r2SCAN meta-GGA run on C substituting for Si at the coincidence interface of C54 TiSi2(001) with Si-terminated 3C-SiC(111), substituting for Si 0.6 Å from the interface plane, one solute atom per 0.59 nm², matched at 3:7 surface cells, rotated by 10.7°, SiC strained by 1.6% and 1%, with a the shortest axis and c the longest (remark: not checked against measurements; an idealized interface, with no sites tried inside the SiC; the solute relaxes over 1 Å off that site) finished: segregation energy from its most stable form, off the lattice sites beside an empty Si site, in bulk TiSi2 (negative if bound) = -1.77 eV
HSE06 hybrid DFT run on bixbyite indium sesquioxide, substitutional Cd on the In site (Cd_In), charge +1, spin 1, on the In site with 6 O at a mean 2.19 Å, about C2 symmetry, nucleus: In with 6 O at 2.13 to 2.19 Å, 2.19 Å from the atom with the most spin, mean of 2 alike (remark: a lower, rearranged state exists) finished: e²Qq/h of ¹¹⁵In = -104 MHz, quadrupole asymmetry parameter = 0.34, net unpaired spin inside the atomic Voronoi polyhedron = -0.009 electrons, net s-electron spin within the atom's projector augmented-wave sphere = -0.006 electrons, site-projected net spin of p character (PAW sphere) = -0.007 electrons, integrated d spin density inside the atomic PAW sphere = 0.001 electrons
DD-r2SCAN run on alpha-aluminium oxide, Hf–vacancy defect pair (Hf_Al–V_Al), lowest formation energy configuration for each q (remark: the supercell may bias an open shell's anisotropy; not checked against measurements) finished: strain derivative of the defect formation energy, dE_f/dε, for biaxial tension in the (001) plane, q = -1, E_F at the VBM = -318 meV/%, rate of change of the formation energy with uniaxial-stress tensile strain along [100], q = -1, Fermi energy at the valence band edge, lowest value over orientations = -148 meV/%, upper limit over orientations of the formation energy vs. tensile strain slope, uniaxial stress along [100], charge -1, Fermi energy at the valence band edge = -48 meV/%
GGA-PBEsol run on PtAl₂ (platinum dialuminide) (space group Fm-3m, cubic), random distribution of Al on the Pt sublattice, defect-to-lattice-site ratio 5.8:100, corresponding to 17% of the platinum positions finished: density = 6.99 g/cc, (V − V_perfect)/V_perfect at equal number of lattice sites (uncertainty ≥ 0.5 pp) = 1.9 %
r2SCAN+rVV10 run on amorphous InGaZnO₄ with 6.9 OH groups/nm², Ta atom (in C8H19N2Ta; bonded to 2 N, and to 3 O of the surface) of the adsorbed product of the step O-H* + O-Ta(NtBu)(NEt2)2* → (O)2Ta(NtBu)(NEt2)* + HNEt2 (earlier: Ta(NtBu)(NEt2)3 binds at O-H and loses NEt2 as HNEt2), surface coverage 0.86 nm⁻² (remark: one small patch, and a learned potential made the glass; the surface is metastable, as it has a lower form; the product may have lower forms) finished: shortest Ta-N bond distance = 1.78 Å, longest Ta–N bond length = 1.99 Å, shortest Ta–O bond length to the surface = 1.95 Å, distance from Ta to the farthest surface O atom bonded to it = 2.50 Å, vertical offset Δz from the highest non-H atom of the pre-adsorption surface = 1.1 Å
r2SCAN ΔSCF on r2SCAN+rVV10 geometries run on fluorinated wurtzite ZnO(10-10) slab, 11.9 F per nm², C atom (bonded to 3 H and C) of intact adsorbed EtOH, surface coverage 0.75 nm⁻² (remark: not checked against measurements; the surface is metastable, as it has a lower form) finished: core-level C 1s binding-energy shift relative to C bonded to 3 H and C in gaseous EtOH = 0.09 eV, initial-state part of the C 1s shift (relative to C bonded to 3 H and C in gaseous EtOH) = 1.15 eV, final-state (screening) part of the C 1s shift (relative to C bonded to 3 H and C in gaseous EtOH) = -1.06 eV
r2SCAN+rVV10 on rev-vdW-DF2 geometries run on pristine (101) face of TiO₂ in the anatase structure, ordered monolayer of the phosphonic acid C11H23O3P (R-PO(OH)2 → RPO3H* + H*, R = undec-10-enyl, H* on a surface anion), 2.58 molecules/nm², 1 per cell (remark: not checked against measurements) finished: monolayer formation energy per molecule from the uncoated substrate and the vapor (negative values favorable) = -3.31 eV
B3LYP-D4/C-PCM run on HF₂⁻ attack on a Si(SiH₃)₂(OH)-GeH₃ cluster representing SiGe with Si–Ge bond rupture in aqueous medium, explicit solvation by 3 further H2O, 1 mol dm⁻³ etchant, by an associative mechanism (remark: this method missed its lab check; ωB97M-V's barriers for Ge and SiGe are far above those from measured etch rates) finished: increase in Gibbs energy at 25 °C across the pair of points setting the barrier in ωB97M-V = 61.5 kJ mol⁻¹
rev-vdW-DF2//r2SCAN+rVV10 run on α-cristobalite SiO₂(101) surface with 4.9 single silanol groups/nm², reaction B-O-H* + SiCl4 → B-O-SiCl3* + HCl (next cycle's ligand exchange; following O-H* + BCl3 → O-BCl2* + HCl and then O-BCl2* + H2O → O-BCl(OH)* + HCl and then O-BCl(OH)* + H2O → O-B(OH)2* + HCl; the grafted B is bonded to one O of the surface), computational cell spanning 1.63 nm^2 (remark: r2SCAN+rVV10 missed its lab check on barriers) finished: energy barrier relative to the adsorbed reactants = 1.05 eV, E_TS relative to the separated reactants = 0.64 eV, transition-state energy relative to the adsorbed products = 1.11 eV, largest energy rise from any state to any later state along the reaction coordinate, including product desorption = 1.05 eV
TASK run on single oxygen vacancy near the interface between (100)-oriented orthorhombic Hf₀.₅Zr₀.₅O₂ and the amorphous Al₂O₃ beneath it, 3.3 Å into orthorhombic Hf₀.₅Zr₀.₅O₂ from interface 1, site bonded to 1 Hf + 2 Zr (remark: one site in one model; a metastable level in HSE06; the same calculation in HSE06 missed its lab check) finished: ε(0/-1) − E_VBM (orthorhombic Hf₀.₅Zr₀.₅O₂) = 4.80 eV, ε(-1/-2) − E_VBM (orthorhombic Hf₀.₅Zr₀.₅O₂) = 4.88 eV
r2SCAN+rVV10//rev-vdW-DF2 run on Si₃H₈ adsorbed on Si-terminated IrSi(011) (b < a < c) precovered with 7.6 Cl nm⁻², periodic surface cell of 1.57 square nanometres (remark: the same calculation in rev-vdW-DF2 missed its lab check on clean surfaces; an adsorbed state may be short-lived; it may split as it lands; it binds differently on the clean surface) finished: adsorption energy relative to that on the clean surface (positive = destabilized) = 0.35 eV
GGA-PBEsol run on bare Ir(111), band of the bend of CH bonded to two C and Ir (the 5th highest in wavenumber of 5 such; 3 modes per cell) at the reacting site before the step C5H5* + H* → CpH (earlier: CpH dissociates at a bond to H), 1.0 nm² cell (remark: not checked against measurements) finished: out-of-plane IR intensity per cell = 21 km/mol